First-principles data

compound; symmetry; system; method; remark; result
AgSrBa2; P4/mmm; -; r²SCAN; -; "DOS within ~0.2 eV of E_F 1.011 states/eV per atom; average Fermi velocity 2.940 10⁵ m/s; ħω_p (directional average) 2.772 eV; intraband plasma energy for polarisation parallel to the basal plane 2.856 eV; bare c-axis plasma frequency ω_p,c 2.596 eV; orientationally averaged ρλ figure of merit 24.15 10⁻¹⁶ Ω m²"
Cr2FeCoAl8; I4/mmm; -; HISS; not the ground state; calculated bandgap energy 0.0 eV
Sr2AlIn3; Cm; -; MACE-MPA-0 (machine-learned potential); -; cell volume per atom 29 Å³/atom
CuAuYSi2; I-4m2; -; r²SCAN; -; E_f -0.6 eV per atom
Zn2Mg3Cu; Amm2; -; PBEsol; -; DOS within ~0.2 eV of E_F 0.314 states/eV per atom
Ga4Sc3Si2; P-62m; -; LDA; -; E_f -0.6 eV per atom
Mg2Cu3Bi; R-3m; -; r²SCAN; -; cell volume per atom 18 Å³/atom
F; Fmmm; under 2 GPa pressure; r²SCAN; -; calculated bandgap energy 2.7 eV